{"compound": "Si(100)-(2×1), with one H on each dimer atom, carrying the product of Mo(cht)(CO)3 → Mo(cht)(CO)2* + CO", "system": "H2 adsorbed, 1.18 nm² supercell", "method": "r2SCAN+rVV10", "change in surface dipole moment per simulation cell upon adsorption (positive when its positive end faces outward) [e Å]": -0.02, "zero-point energy (ZPE) contribution to the adsorption energy [eV]": 0.04, "adsorption entropy ΔS_ads at 250 °C and 1 bar, harmonic approximation [J/(mol K)]": -61}
{"compound": "hydroxylated monoclinic ZrO2(-111), with 4.5 bridging OH per nm², carrying the product of O-H* + Mo(MeCp)(CO)2(NO) → O-Mo(CO)2(NO)* + MeCpH", "system": "H2 adsorbed, 1.33 nm² supercell", "method": "r2SCAN+rVV10", "remark": "the reference surface relaxed to a lower form", "change in surface dipole moment per simulation cell upon adsorption (positive when its positive end faces outward) [e Å]": 0.00, "zero-point energy (ZPE) contribution to the adsorption energy [eV]": 0.04, "adsorption entropy ΔS_ads at 250 °C and 1 bar, harmonic approximation [J/(mol K)]": -58}
{"compound": "clean (110) surface of tungsten", "system": "H2 adsorbed on a full inhibitor layer of N,N-dimethylaniline (bound by PhNMe2 → C8H10N* + ½ H2; 2.0 per nm²), 1.48 nm² supercell", "method": "r2SCAN+rVV10", "change in surface dipole moment per simulation cell upon adsorption (positive when its positive end faces outward) [e Å]": 0.01, "adsorption-induced work function change [eV]": -0.01, "zero-point energy (ZPE) contribution to the adsorption energy [eV]": 0.05, "adsorption entropy ΔS_ads at 250 °C and 1 bar, harmonic approximation [J/(mol K)]": -72}
{"compound": "methylated amorphous SiO2 (a model of SiOCH), with 2.8 Si-CH3 and 1.4 OH per nm², carrying the product of O-H* + Ru(acac)2(CO)2 → O-Ru(acac)(CO)2* + Hacac", "system": "H2 adsorbed, 1.45 nm² supercell", "method": "r2SCAN+rVV10", "remark": "one patch of a glass that a learned potential made; the slab may have a lower form", "change in surface dipole moment per simulation cell upon adsorption (positive when its positive end faces outward) [e Å]": 0.39, "zero-point energy (ZPE) contribution to the adsorption energy [eV]": 0.18, "adsorption entropy ΔS_ads at 250 °C and 1 bar, harmonic approximation [J/(mol K)]": -124}
{"compound": "model native oxide of W: a-WO3, 4.1 OH nm⁻²", "system": "H2O adsorbed on a full inhibitor layer of ethanol (bound by EtOH + OH* → C2H5O* + H2O; 3.4 per nm²), 1.46 nm² supercell", "method": "r2SCAN+rVV10", "remark": "one patch of a glass that a learned potential made", "change in surface dipole moment per simulation cell upon adsorption (positive when its positive end faces outward) [e Å]": -0.02, "zero-point energy (ZPE) contribution to the adsorption energy [eV]": 0.12, "adsorption entropy ΔS_ads at 250 °C and 1 bar, harmonic approximation [J/(mol K)]": -152}
{"compound": "bare TiN(100)", "system": "H2 adsorbed on a full inhibitor layer of thiophene (bound by thiophene → C4H3S* + ½ H2; 3.9 per nm²), 1.78 nm² cell", "method": "r2SCAN+rVV10", "change in surface dipole moment per simulation cell upon adsorption (positive when its positive end faces outward) [e Å]": 0.05, "adsorption-induced work function change [eV]": -0.06, "zero-point energy (ZPE) contribution to the adsorption energy [eV]": 0.13, "adsorption entropy ΔS_ads at 250 °C and 1 bar, harmonic approximation [J/(mol K)]": -109}
{"compound": "(0001)-oriented β-Si3N4 surface functionalized with chlorine at 6.0 atoms/nm² and NH at 6.0 groups/nm²", "system": "tetrakis(ethylmethylamido)hafnium adsorbed, 1.50 nm² supercell", "method": "r2SCAN+rVV10", "change in surface dipole moment per simulation cell upon adsorption (positive when its positive end faces outward) [e Å]": 0.04, "zero-point energy (ZPE) contribution to the adsorption energy [eV]": 0.02, "adsorption entropy ΔS_ads at 250 °C and 1 bar, harmonic approximation [J/(mol K)]": -205}
{"compound": "bare Cu(111)", "system": "H2O adsorbed on a full inhibitor layer of 1-hexyne (bound by BuCCH → C6H9* + ½ H2; 6.1 per nm²), 1.48 nm² cell", "method": "r2SCAN+rVV10", "remark": "includes a rearrangement of the surface", "change in surface dipole moment per simulation cell upon adsorption (positive when its positive end faces outward) [e Å]": -0.15, "adsorption-induced work function change [eV]": 0.19, "zero-point energy (ZPE) contribution to the adsorption energy [eV]": 0.08, "adsorption entropy ΔS_ads at 250 °C and 1 bar, harmonic approximation [J/(mol K)]": -135}
{"compound": "Si0.5Ge0.5(100) carrying OH on the Si and H on the Ge of each dimer, alternately on either side of the row", "system": "bis(ethylcyclopentadienyl)ruthenium adsorbed, 1.22 nm² supercell", "method": "r2SCAN+rVV10", "remark": "one random arrangement of the alloy", "change in surface dipole moment per simulation cell upon adsorption (positive when its positive end faces outward) [e Å]": 0.31, "zero-point energy (ZPE) contribution to the adsorption energy [eV]": 0.03, "adsorption entropy ΔS_ads at 250 °C and 1 bar, harmonic approximation [J/(mol K)]": -183}
{"compound": "2×1-reconstructed Ge(100) with both atoms of each dimer terminated by one H apiece", "system": "Mo(CO)6 adsorbed, 1.28 nm² supercell", "method": "r2SCAN+rVV10", "change in surface dipole moment per simulation cell upon adsorption (positive when its positive end faces outward) [e Å]": 0.00, "zero-point energy (ZPE) contribution to the adsorption energy [eV]": 0.01, "adsorption entropy ΔS_ads at 250 °C and 1 bar, harmonic approximation [J/(mol K)]": -166}
{"compound": "adsorbate-free amorphous Al2O3", "system": "bis(ethylbenzene)molybdenum adsorbed, 1.11 nm² supercell", "method": "r2SCAN+rVV10", "remark": "crowded by its periodic images; includes a rearrangement of the surface; one patch of a glass that a learned potential made", "change in surface dipole moment per simulation cell upon adsorption (positive when its positive end faces outward) [e Å]": 1.42, "zero-point energy (ZPE) contribution to the adsorption energy [eV]": 0.08, "adsorption entropy ΔS_ads at 250 °C and 1 bar, harmonic approximation [J/(mol K)]": -215}
{"compound": "disordered RuO2 layer on Ru(0001), with 3.8 OH per nm² (a model of ruthenium's native oxide)", "system": "H2 adsorbed on a full inhibitor layer of butanethiol (bound by BuSH + OH* → C4H9S* + H2O; 3.8 per nm²), 1.57 nm² cell", "method": "r2SCAN+rVV10", "remark": "a structure isn't fully relaxed; one patch of a glass that a learned potential made", "change in surface dipole moment per simulation cell upon adsorption (positive when its positive end faces outward) [e Å]": 0.06, "adsorption-induced work function change [eV]": -0.06, "zero-point energy (ZPE) contribution to the adsorption energy [eV]": 0.19, "adsorption entropy ΔS_ads at 250 °C and 1 bar, harmonic approximation [J/(mol K)]": -127}